{"formula": "ordered PtGe0.5Si0.5 (010) surface", "sg": "Pmc21", "case": "film 6.0 angstroms in thickness", "xc": "DFT (PBEsol)", "surface energy σ [J/m^2]": 1.94}
{"formula": "ordered Ta0.5Nb0.5N (11-20) surface", "sg": "P-6m2", "case": "film 4.5 angstroms in thickness", "xc": "DFT (PBE)", "surface energy σ [J/m^2]": 2.40}